First-principles data

With transition-state theory on optB88-vdW//r2SCAN+rVV10, we obtain for the reaction O-H* + MoO2Cl2 → O-MoO2Cl* + HCl at a full inhibitor layer of butanethiol (bound by BuSH + OH* → C4H9S* + H2O; 3.8 per nm²) on hydroxylated (-111) surface of monoclinic HfO2 with terminal and bridging OH coverages of 2.3 and 2.3 nm⁻², respectively (1.31 nm² slab cell, gas phase at 10 Pa) (remark: not checked against measurements; from a constrained structure, not a true saddle; the inhibitors move aside, over an unknown barrier; the products lie above the transition state; the separated products may be too high; with estimated vibrations) a base-10 logarithm of the per-site net rate in s⁻¹ at 250 °C, assuming no competing reactions of -6.8, a base-10 logarithm of the per-site net rate in s⁻¹ at 400 °C, assuming no competing reactions of -4.9 and a base-10 logarithm of the per-site net rate in s⁻¹ at 550 °C, assuming no competing reactions of -3.7.